DFT results

1. the reaction Mo(C2H4)F5* → MoF5* + C2H4* on Mo(110): harmonic transition-state theory on r2SCAN+rVV10//rev-vdW-DF2 (remark: the same calculation in rev-vdW-DF2 missed its lab check on barriers) log10 of the rate constant of the forward reaction in s⁻¹ at 200 °C 12.5, log10 of the rate constant of the forward reaction in s⁻¹ at 300 °C 12.5, log10 of the rate constant of the forward reaction in s⁻¹ at 400 °C 12.6, log10 k_b (s⁻¹ per site, unit coverages) at 300 °C -1.2
2. C (Fd3̄m), substitutional F, q = +1: DFT-PBEsol (remark: from a small supercell, whose images affect the defect strongly) d(F–C) to the closest C atom 1.54 Å, spring constant for stretching between fluorine and the closest carbon atom -3.0 eV/Å², fluorine–carbon separation for the 2nd through 4th closest neighboring carbon atoms 1.89 Å, k_stretch(F–C) for the 2nd–4th closest C atoms to F 0.8 eV/Å²
3. bare Ag(100), removal of one surface atom as Ag(g), 1.33 nm² cell: r2SCAN+rVV10 (remark: not checked against measurements; an upper bound) lowest removal energy found among the sites, with any ligands supplied by the surface 3.69 eV
4. gas-phase reaction As(tBu)Cl2 → AsCl2 + tBu: a collision-limit estimate on r2SCAN-D4//PBE0-D3(BJ) (remark: not checked against measurements) upper bound on log10(k∞/s⁻¹) at 200 °C -3.2, upper bound on log10(k∞/s⁻¹) at 300 °C 0.9, upper bound on log10(k∞/s⁻¹) at 400 °C 3.7
5. MgO (Fm3̄m), primary knock-on magnesium atom, single 61.6 eV recoil along [0.39 -0.47 -1] in a 184-atom cell at 0 K, 6-fold O coordination, launched 32° from the vector to a bonded neighbour, initial line of flight passing 1.1 Å from the O atom 1.8 Å ahead: r2SCAN molecular dynamics kinetic energy of the primary knock-on atom at 3.05 fs 58.01 eV, kinetic energy of the primary knock-on atom at 4.6 fs 51.99 eV, kinetic energy of the primary knock-on atom at 6.75 fs 42.44 eV, kinetic energy of the primary knock-on atom at 10.37 fs 35.45 eV, kinetic energy of the primary knock-on atom at 15.11 fs 15.10 eV, kinetic energy of the primary knock-on atom at 22.88 fs 6.08 eV
6. one Re atom on free-standing pristine monolayer 1H-WSe2: HSE06+rVV10 on r2SCAN+rVV10 geometries (remark: not checked against measurements; a lower state that displaces an atom of the sheet isn't counted) trans-sheet penetration energy barrier measured from the deepest adsorption or binding site 1.53 eV
7. Ga₂O₃ with an amorphous structure, O atom (neighbours Ga at 1.82 Å (which has 4 O), Ga at 1.88 Å (5 O), Ga at 1.97 Å (6 O)), defect-free quenched configuration #2: LAK ΔSCF on r2SCAN geometries (remark: not checked against measurements; a learned potential made the glass) core-electron binding energy shift ΔCEBE of O 1s from the O mean in the defect-free film 0.16 eV
8. an O vacancy in a stack of monoclinic HfO2(010) between TiN(001) electrodes, 9.9 Å from the electrode's outer plane at interface 1, in the monoclinic HfO2, at a site bonded to 3 Hf, 9.4×10¹³ per cm²: DFT (r2SCAN) (remark: one site in one model; not checked against measurements) ΔE_f at the gate-electrode Fermi level, O₂ molecules as reference 6.82 eV, ΔE_scav for this O taking an inner N site of the electrode, with the N displaced towards or into the interface, negative if favorable 6.91 eV, energy to transfer this site's O onto an already vacant N site of the electrode (negative if energetically favourable) 2.25 eV, ΔE for O transfer from this site to the nearest interface (negative = exothermic) 0.70 eV
9. CH₃C(CH₂)NCCH adsorbed on CoSi(100) exposing both Co and Si atoms: rev-vdW-DF2 nearest surface Si distance from adsorbate C 1.89 Å, nearest surface Co distance from adsorbate C 1.92 Å, maximum C–C bond distance in the adsorbate 1.51 Å, d_max(C-N) within the adsorbate 1.36 Å
10. (011̄2) InF₃ surface, reaction InH2* + F* + SiH4(g) → InH3* + SiH3F(g) at a top In atom (originally bonded to 6 F), in-plane supercell area: 1.17 nm2: ωB97M-V//r2SCAN+rVV10 (remark: not checked against measurements; a state may be metastable) reaction energy of the ligand's uptake 0.00 eV
11. CH₃CH adsorbed at the Al-terminated γ-TiAl(110) surface: optB88-vdW//rev-vdW-DF2 (remark: the same calculation in rev-vdW-DF2 missed its lab check) E_f (vs. CH₄(g), H₂(g)) 1.29 eV
12. a-InGaZnO₄ model prepared by cooling at 3 K/ps, O atom (bonded to 1 In, 2 Ga and 1 Zn at 1.91 to 2.13 Å), defect-free quenched configuration #1: r2SCAN with semicore states (remark: such values missed their lab check; a learned potential made the glass; the sign means little, as η is near 1) ¹⁷O quadrupolar coupling constant C_Q 3.26 MHz
13. LaRhZn (Pnma), r2SCAN-relaxed structure, b < a < c: r2SCAN + SOC G/A (ballistic) across (111) 0.363 ×10¹⁵ S/m²
14. amorphous Al2O3 with 7.2 OH per nm², reaction C6H4N3* + H2 → benzotriazole + H* at a full inhibitor layer of benzotriazole (bound by benzotriazole + OH* → C6H4N3* + H2O; 3.6 per nm²), 1.11 nm² cell, gas at 10 Pa: transition-state theory on optB88-vdW//r2SCAN+rVV10 (remark: r2SCAN+rVV10 missed its lab check on layers' densities and losses; includes a surface proton's move; one patch of a glass that a learned potential made; other bonds change too; the slab has a lower form) Arrhenius activation energy of the surface reaction starting from the adsorbed state at 250 °C 1.75 eV, log10 of the first-order rate constant for reaction of the adsorbed species, in s⁻¹, at 250 °C -6.1
15. Nb-doped 2H-WSe₂ (P63/mmc, 12.5% of W sites substituted, 2.0×10²¹ cm⁻³), layered crystal in bulk form, neutral dopant superlattice, r2SCAN+rVV10 cell parameters of the undoped host, SOC excluded: TASK on r2SCAN+rVV10 geometries (remark: not checked against measurements) host-core-aligned shift of the valence band maximum (VBM) with doping 0.193 eV, unfolded weight at the valence band edge E_v 94 %, Nb contribution to the valence band maximum 12 %, difference in valence band edge energy between spin channels (minority minus majority) 0.018 eV, doping-induced conduction band edge shift (aligned at the host cores) 0.084 eV, unfolded weight at the conduction band edge E_c 95 %
16. 2H-WSe2 (P63/mmc), Er on W's site: r2SCAN+rVV10 with HSE06 band edges (remark: the carriers may be the host's own; this method missed its lab check on levels) ZPL energy for electron capture by the 0 charge state 1.07 eV, Franck–Condon shift for electron capture at charge 0 0.04 eV, free-to-bound emission linewidth at 300 K (electron capture in charge state 0) 0.10 eV